First-principles data

crystal & space group & case & functional & remark & result \\
\hline
hexagonal gallium nitride & - & complex formed by a Sc-for-Ga substitution and a H interstitial, net charge +1 e & r²SCAN & such values missed their lab check & N 1s core-electron binding energy shift ΔCEBE referenced to defect-free bulk (initial-state model, mean of 2 atoms at a distance of 3.4 Å from the defect centre) 0.47 eV \\
hexagonal boron nitride & - & complex formed by a C-for-B substitution and the B vacancy, at the experimental lattice parameters, charge state -2 & r²SCAN & such values missed their lab check & defect-induced change in the 1s binding energy of one nitrogen atom 1.5 Å from the center of the defect (initial-state model, relative to the perfect crystal) -2.75 eV; defect-induced change in the 1s binding energy of one nitrogen atom 1.7 Å from the center of the defect (initial-state model, relative to the perfect crystal) -3.16 eV; defect-induced change in the 1s binding energy of one nitrogen atom 1.9 Å from the center of the defect (initial-state model, relative to the perfect crystal) -4.69 eV; defect-induced change in the 1s binding energy of one nitrogen atom 2.5 Å from the center of the defect (initial-state model, relative to the perfect crystal) -1.52 eV; defect-induced change in the 1s binding energy of one nitrogen atom 2.8 Å from the center of the defect (initial-state model, relative to the perfect crystal) -2.36 eV; defect-induced change in the 1s binding energy of one nitrogen atom 3.0 Å from the center of the defect (initial-state model, relative to the perfect crystal) -2.06 eV \\
wurtzite aluminum nitride & - & complex formed by a Ga-for-Al substitution and a Ge-for-Al substitution, net charge -1 e & r²SCAN & such values missed their lab check & defect-induced change in the 1s binding energy of one nitrogen atom 1.2 Å from the center of the defect (initial-state model, relative to the perfect crystal) -0.09 eV; initial-state ΔE$_B$(N 1s), defective minus perfect crystal, for a single atom 2.5 Å from the defect centre (lower signed value of 2 site types there) -0.31 eV; N 1s BE(defective) − BE(pristine), initial state only, 2-atom mean for the higher-valued of 2 kinds of site at 2.5 Å from the defect centre -0.12 eV; defect-induced change in the 1s binding energy of one nitrogen atom 3.2 Å from the center of the defect (initial-state model, relative to the perfect crystal) -1.92 eV; initial-state ΔE$_B$(N 1s), defective minus perfect crystal, for a single atom 3.4 Å from the defect centre (lower signed value of 2 site types there) -0.28 eV; initial-state ΔE$_B$(N 1s) w.r.t. perfect crystal (one atom at r = 3.4 Å from defect center, higher-valued of 2 site types at this r) -0.12 eV \\
β-Si3N4 & P63/m & Hf on Si's site next to Mg on Si's site, charge -2 & r²SCAN & such values missed their lab check & defect-induced change in the 1s binding energy of one nitrogen atom 3.3 Å from the center of the defect (initial-state model, relative to the perfect crystal) -1.42 eV; Si 2p core-electron binding energy shift ΔCEBE referenced to defect-free bulk (initial-state model, mean of 2 atoms at a distance of 3.4 Å from the defect centre) -1.06 eV; defect-induced change in the 2p binding energy of one silicon atom 3.8 Å from the center of the defect (initial-state model, relative to the perfect crystal) -0.90 eV; Si 2p core-electron binding energy shift ΔCEBE referenced to defect-free bulk (initial-state model, mean of 2 atoms at a distance of 4.3 Å from the defect centre) -1.30 eV \\